optB88-vdW gives Sn substituting for In in Nb3In (P4/mmm) (1 in 8) a density of states within about 0.4 eV of the Fermi level of 0.699 states/eV per atom.
DFT-HSE06 predicts that eta-UO3 has a formation energy of -3.24 eV/atom. As measured, UO3 (phase not stated) has a formation enthalpy of -294 kcal/mol, or -3.187 eV/atom (298 K).